First-principles data

Q: What does RPBE give for the (100) surface of TiRu2OsAl2 [Cmmm]?
A: The adsorption energy of N by RPBE is -0.37 eV.

Q: What does r2SCAN give for ZnAlON [P4$_{2}$/m]?
A: The formation energy is -1.6 eV per atom.